Simulation summary

Crystal, Symmetry, System, Method, Remark, Result, experimental value
MgScTe2, "Pmma, orthorhombic", -, r²SCAN, -, shear modulus of elasticity 29 GPa; Young's modulus 74 GPa, -
CuNb3O8, "P-1, triclinic", temperature: 300, Boltzmann equation in the hybrid HSE06, -, "direction-averaged lattice thermal conductivity κ_lat at 300 K from the HSE06 phonon BTE 6.53 W/(m K); HSE06 Boltzmann-transport lattice thermal conductivity κl along the poorest-conducting direction at 300 K 3.16 W/(m K); max-to-min anisotropy ratio of the phonon thermal conductivity at 300 K from HSE06 BTE calculations 2.92; average phonon linewidth as a percentage of frequency at 300 K from a BTE calculation at the HSE06 level 2.10 %; proportion of lattice thermal conductivity due to interband phonon tunnelling at 300 K (Boltzmann transport, HSE06) 8.42 %", -
Tl2Nb2O7, "I2_12_12_1, orthorhombic", -, "a learned potential, on a structure that the potential relaxed and DFT didn't", -, "MLIP-relaxed volume (no DFT relaxation) 13.56 A^3/atom; E_f (MLIP energy and geometry, not DFT-relaxed) -2.115 eV atom⁻¹; MLP-predicted formation energy with respect to competing phases for a structure relaxed by the MLP only, without DFT 31 meV atom⁻¹", -
Hf2Mn3Ir, "R-3m, rhombohedral", -, r²SCAN, the magnetic order is undecided, net magnetization 0.00 μB/atom, -
CuAgP4, Pc, -, r²SCAN, -, ΔEf -0.08 eV atom⁻¹, -
Ti7O9N2, "C2/m, monoclinic", -, r²SCAN, -, largest atom-resolved magnetic moment 0.48 Bohr magnetons; magnetic polarization J 0.00 T; absolute spin polarisation at the Fermi level 0.00 %; E(lowest non-FM order) − E(FM) -24 meV per magnetic atom, -
CsLaSiO4, "Pnma, orthorhombic", -, HSE06, -, theoretical direct band gap 6.41 eV; theoretical SOC-corrected band gap 6.41 eV, -
InWO4, "Pnma, orthorhombic", element: In, "r2SCAN, with a core hole", -, mean In 3d5/2 core-level binding energy from core-hole calculations 443.58 eV; largest In 3d5/2 core-level shift between any two sites 0.07 eV, -
RbTeO3, "I4mm, tetragonal", -, r²SCAN, -, ΔEf -1.34 eV atom⁻¹, -
Sr15LaBi12Br4, C2221, -, r2SCAN+rVV10, -, shear modulus of elasticity 14 GPa; Young's modulus 36 GPa, -
ScTi(BO3)2, "P2/c, monoclinic", (100) surface, r²SCAN, -, surface formation energy 0.96 J/m2, -
scandium nickel borocarbide, "I4/mmm, tetragonal", -, isotropic Eliashberg theory in PBEsol, -, isotropic Migdal–Eliashberg critical temperature 12.8 K, superconducting temperature = 15 K (LuNi2B2C type)
Mg3V2O7(OH)2, "P-3m1, trigonal", -, r2SCAN+U, -, incompressibility 64 GPa, -
SbNOF6, "P2_1, monoclinic", -, r2SCAN+rVV10, -, net magnetization 0.00 μB/atom, -
NaSrBi, "P-62m, hexagonal", -, "r2SCAN, Reuss's bound at 300 K", -, r2SCAN-calculated K_Reuss at 300 K 26.3 GPa, -
rhodium vanadate, "I4_1md, tetragonal", -, r2SCAN+U, -, theoretical Kane energy at the minimum direct band gap 0.00 eV; theoretical absorption onset offset E_onset − Eg 0.46 eV; birefringence at 589 nm 0.914; refractive index n (λ = 589 nm) 2.81, -
Mg4Rh7As6, Im-3m, -, r²SCAN, -, net magnetization 0.00 μB/atom, -
InI, Cmcm, -, r2SCAN+rVV10, -, ΔEf -0.52 eV atom⁻¹, "formation enthalpy = -116.3 kJ/mol, or -0.6027 eV/atom (298 K)"
2H-tungsten disulfide, -, -, "r2SCAN+rVV10, quasi-harmonic to first order", -, "mean linear thermal expansion coefficient at 300 K from r2SCAN 6.9 ppm/K; mean linear CTE (300–1000 K, r2SCAN) 7.5 ppm/K; mode-averaged Grüneisen parameter at 300 K calculated with the r²SCAN functional 0.43; isochoric temperature derivative of pressure at 300 K from r2SCAN 0.82 MPa/K; r2SCAN a-axis CTE at 300 K 5.6 ppm/K; coefficient of thermal expansion αb in the b direction at 300 K calculated with r2SCAN 5.6 ppm/K", -
FeTi6SbO16, "Pmmm, orthorhombic", -, r2SCAN+U, -, V/N 10.6 A^3/atom, -
CrMoN4, "Pmmn, orthorhombic", -, r²SCAN, -, ΔEf -0.34 eV atom⁻¹, -
K2Ge2O3, I213, -, r2SCAN+rVV10, -, shear modulus of elasticity 22 GPa; Young's modulus 55 GPa, -
SrTi(BO3)2, "R-3, rhombohedral", -, r²SCAN, -, ΔEf -3.05 eV atom⁻¹, -
Cu12Si5O16, "I23, cubic", -, HSE06, -, net magnetization 0.00 μB/atom, -
WRe9Ru2Os3, "P-62m, hexagonal", -, r²SCAN, -, V/N 14.5 A^3/atom, -
Li12Mg3Si4, "I-43d, cubic", -, r²SCAN, -, incompressibility 39 GPa, -
LiSr4B3P6, "Im-3m, cubic", (100) surface, r²SCAN, -, ionisation energy 3.33 eV, -
TmFe4Si2, Pnnm, -, r²SCAN, 4f moments left out; the magnetic order is undecided, largest atom-resolved magnetic moment 2.53 Bohr magnetons; magnetic polarization J 1.08 T; absolute spin polarisation at the Fermi level 33 %; E(lowest non-FM order) − E(FM) 1 meV per magnetic atom, -
Hf3SnO8, P2, -, r²SCAN, -, ρ_calc 8.90 g/cm³; energy relative to competing phases 34 meV atom⁻¹; cohesive energy of the solid 7.04 eV atom⁻¹, -
CaMn4O5, "I4/m, tetragonal", -, r2SCAN+U, -, V/N 11.5 A^3/atom, -
Zn2GaO2N, "Cmc2_1, orthorhombic", temperature: 300, r²SCAN, -, "maximum directional lattice thermal conductivity at 300 K from the Boltzmann transport equation with r2SCAN 40.92 W/(m K); directionally averaged lattice thermal conductivity κl at 300 K for a monoisotopic composition (Peierls–Boltzmann equation, r2SCAN) 37.40 W/(m K); four-phonon contribution to the total scattering rate of heat-carrying phonons at 300 K (BTE, r2SCAN) 8.3 %; thermal-conductivity-weighted median phonon mean free path at 300 K from r2SCAN BTE calculations 156.0 nm; κph,a (300 K, r2SCAN BTE) 40.92 W/(m K); lattice thermal conductivity along the b axis at 300 K (BTE, r2SCAN) 24.88 W/(m K)", -
KInTe2, I4/mcm, -, r²SCAN, -, theoretical Kane energy at the minimum direct band gap 0.00 eV, -